DFT results

According to LAK with a full core hole on r2SCAN geometries, an O atom (neighbours Ga at 1.90 Å (which has 4 O), Ga at 2.06 Å (5 O), In at 2.17 Å (5 O), In at 2.27 Å (5 O); 3.26 Å from the defect) at an O vacancy (charge +2; the missing O was bonded to 1 In, 1 Ga and 2 Zn; nearest metals Zn at 2.1 Å, Zn at 2.2 Å, Ga at 2.2 Å, In at 2.3 Å and Ga at 2.9 Å) in a-InGaZnO4 (cooling rate 3 K/ps) (broadened by 1 eV, energy scale aligned to the experimental peak of ZnO) (remark: such values missed their lab check; a learned potential made the glass) has an E_onset (O K-edge, σ = 0.25 Mb) of 532.20 eV, an E_centroid (O K-edge XAS, 528–548 eV) of 538.58 eV, a 1st peak energy in O K-XANES (of 3 peaks) of 533.7 eV, a position of the 2nd of 3 oxygen K-edge absorption peaks of 536.1 eV and an O K-edge photoabsorption peak location (no. 3 of 3) of 545.1 eV.